{"compound": "BaOs2Si2", "space_group": "I4/mmm, tetragonal", "system": "(001) facet, another cut", "method": "GGA-PBE", "E_surf [J/m2]": 0.94}
{"compound": "MgWO3", "space_group": "P-1, triclinic", "system": "(211) facet", "method": "r²SCAN", "E_surf [J/m2]": 1.41}
{"compound": "TiW3", "space_group": "Immm, orthorhombic", "system": "(010) facet", "method": "r²SCAN", "E_surf [J/m2]": 3.12}
{"compound": "CaAuSi", "space_group": "P-6m2, hexagonal", "system": "(0001) facet", "method": "r²SCAN", "E_surf [J/m2]": 1.04}
{"compound": "CaAcSi", "space_group": "P63/mmc, hexagonal", "system": "(10-11) facet", "method": "r²SCAN", "E_surf [J/m2]": 0.69}
{"compound": "Pa2SbTe", "space_group": "Fm-3m, cubic", "system": "(111) facet", "method": "r²SCAN+rVV10", "E_surf [J/m2]": 1.37}
{"compound": "BaSrPt4", "space_group": "F-43m", "system": "(111) surface", "method": "GGA-PBE", "E_surf [J/m2]": 0.89}
{"compound": "Ba2PdBi", "space_group": "Fm-3m, cubic", "system": "(110) facet", "method": "r²SCAN", "E_surf [J/m2]": 0.18}
{"compound": "neodymium dititanate", "space_group": "Fd-3m, cubic", "system": "(110) facet", "method": "r²SCAN", "E_surf [J/m2]": 1.13}
{"compound": "ZrIr5AuAl3", "space_group": "I4/mmm", "system": "(001) surface", "method": "r²SCAN", "E_surf [J/m2]": 1.80}
{"compound": "Be2(BO3)(OH)", "space_group": "P21, monoclinic", "system": "(10-1) facet", "method": "r²SCAN+rVV10", "E_surf [J/m2]": 0.98}
{"compound": "ScNi2Ga", "space_group": "Fm-3m, cubic", "system": "(110) facet, no spin", "method": "r²SCAN", "E_surf [J/m2]": 1.49}
{"compound": "ZrZn2Al", "space_group": "P4/mmm, tetragonal", "system": "(111) facet", "method": "r²SCAN", "E_surf [J/m2]": 1.83}
{"compound": "B2 RhIn", "system": "(211) facet", "method": "r²SCAN", "E_surf [J/m2]": 1.41}
{"compound": "HgHf3Te2", "space_group": "P4/mmm, tetragonal", "system": "(001) facet", "method": "r²SCAN+rVV10", "E_surf [J/m2]": 0.24}
{"compound": "Y5Th3Ru8", "space_group": "Pm-3m, cubic", "system": "(110) facet", "method": "r²SCAN+rVV10", "E_surf [J/m2]": 1.76}